dielectric-dependent PBE0 run on Al0.5La0.5O1.29N0.14/GaN (remark: a learned potential made the glass) finished: calculated electronic band gap of the insulating layer = 5.16 eV
dielectric-dependent PBE0 run on Hf0.3Si0.7O2/4H-SiC (remark: a learned potential made the glass) finished: calculated electronic band gap of the insulating layer = 8.45 eV